## Pt2GeSi (P21)
PET-OMat-S (machine-learned potential) results
Voigt–Reuss–Hill shear modulus: 43.06 GPa
E_VRH: 114.5 GPa
Poisson's ratio from the Hill-averaged bulk and shear moduli: 0.330
longitudinal wave velocity of the polycrystalline aggregate: 3.727 km s⁻¹
transverse acoustic velocity vT in polycrystalline form: 1.879 km s⁻¹
Debye temperature from elastic constants: 245.4 K

## rhombohedral SnZnN2 (R3m)
PET-OMat-S (machine-learned potential) results
volume per atom: 14.0 Å³ per atom

## rhombohedral InScO3 (R32), -1% (0001) biaxial strain
PBE0 results
calculated band-gap energy: 5.34 eV

## HgBe3S3Se (P3m1)
WC results
hole effective mass (harmonic mean over directions): 0.631 mₑ